At the PBEsol+DMFT level, AgPt$_4$CoRu$_2$ [P4/mmm, No. 123] shows a largest lasting magnetic moment of any d shell in the paramagnetic regime of 1.376 μ_B, a highest instantaneous on-site magnetic moment of the d electrons of 1.861 μ_B and a mass enhancement factor of 2.035.